Q: What does DFT-r2SCAN give for cubic NdPt4Ge12 (neodymium platinum germanide) (#204)?
A: The Nd 5d orbital occupancy per atom is 2.1, the normalized first moment of the occupied Nd 5d projected density of states about E_F is -2.70 eV, the Pt 5d orbital occupancy per atom is 8.9, the normalized first moment of the occupied Pt 5d projected density of states about E_F is -3.91 eV, the Ge 4s orbital occupancy per atom is 1.5 and the normalized first moment of the occupied Ge 4s projected density of states about E_F is -8.27 eV.

Q: What does DFT-r2SCAN give for Sc2Pt2Al (C2/c)?
A: The average Bader volume per Sc atom is 11.3 Å^3, the average Bader volume per Pt atom is 28.6 Å^3 and the average Bader volume per Al atom is 11.4 Å^3.